DFT results

At the r2SCAN with HSE06 band edges level, the Ga2AsSb(001)/HfGa3 interface (remark: this method failed its lab check) shows an E_c − E_F at the interface of 0.18 eV and an E_F − E_v at the interface of 0.23 eV.
According to r2SCAN meta-GGA, the Ge(110)/PdIn interface has a γ_int of 0.72 J/m2.
At the HSE06+SOC level, the interface of AlxGa1−xN (x = 0.8125) with AlN on AlN(0001) shows a ΔE_c (AlN relative to Al0.8125Ga0.1875N) of 0.368 eV, a calculated band gap E_g of Al0.8125Ga0.1875N of 5.180 eV and a calculated band gap E_g of AlN of 5.636 eV.
At the r2SCAN+rVV10 level, cubic CoSi(110) on monoclinic Lu2WO6(001) shows a d_min (film–substrate) of 1.66 angstrom and an interface dipole barrier of 1.11 eV.
At the r2SCAN+rVV10 level, I4/mcm Mo5Si3(110) on Pnma Sn2S3(001) shows a d_min (film–substrate) of 2.27 angstrom and an interface dipole barrier of -0.35 eV.
According to r2SCAN with HSE06 band edges, the ZnS(110)/ZrSi2 interface (remark: this method failed a lab check: a barrier's change between two contacts on one III–V crystal; this method failed a lab check: a barrier's change between two nitrides or other such compounds on Si or Ge) has an E_c − E_F at the interface of 1.16 eV and an E_F − E_v at the interface of 2.19 eV.
At the r2SCAN with HSE06 band edges level, the InAlAs2(110)/Ta5B6 interface (remark: this method failed its lab check) shows an E_c − E_F at the interface of 0.40 eV and an E_F − E_v at the interface of 0.96 eV.
At the r2SCAN+rVV10 with HSE06 band edges level, a hexagonal MoSe2(0001)/orthorhombic Ba2ZnSb2(011) heterostructure shows a ΔE_v (MoSe2 relative to Ba2ZnSb2) of -0.98 eV and a ΔE_c (MoSe2 relative to Ba2ZnSb2) of -0.19 eV.
At the r2SCAN with HSE06 band edges level, the F-terminated diamond(110)/YB12 interface (remark: this method failed its lab check) shows an E_c − E_F at the interface of 0.20 eV and an E_F − E_v at the interface of 5.09 eV.
According to r2SCAN+rVV10, rhombohedral Ni3C(11-23) on cubic YH2(110) has a work per unit area to separate the interface into two free surfaces of 2.59 J/m2, a d_min (film–substrate) of 1.56 angstrom and a contact potential difference Φ(Ni3C) − Φ(YH2) of 3.56 eV.
According to dielectric-dependent PBE0, an a-Mg0.5Ti0.5O1.29N0.14 gate dielectric on SiGe3 (remark: a learned potential made the glass; this method failed its lab check) has a calculated dielectric film band gap (E_g) of 4.754 eV.
At the r2SCAN with HSE06 band edges level, the Si(111)/HfSi2 interface, with Te segregated at the interface (remark: this method failed its lab check) shows an E_c − E_F at the interface of 0.33 eV and an E_F − E_v at the interface of 0.79 eV.
At the r2SCAN with hybrid band edges level, an a-Ta0.6Si0.4O2.3 gate dielectric on Ge (remark: a learned potential made the glass; this method failed its lab check) shows a ΔE_c (Ta0.6Si0.4O2.3 minus Ge) of 2.272 eV and a ΔE_v (barrier for holes from Ge into Ta0.6Si0.4O2.3) of 3.49 eV.
According to r2SCAN meta-GGA, the GaSb(100)/La interface has a γ_int of -3.14 J/m2.
At the r2SCAN with HSE06 band edges level, a film of AgAl on a-Al2O3 (remark: a learned potential made the glass; doubtful) shows an E_F − E_v at the interface of 4.629 eV.
According to r2SCAN+rVV10, cubic TiNiSn(110) on orthorhombic GeS(001) has a work per unit area to separate the interface into two free surfaces of 1.71 J/m2, a d_min (film–substrate) of 2.22 angstrom and an interface dipole barrier of -0.19 eV.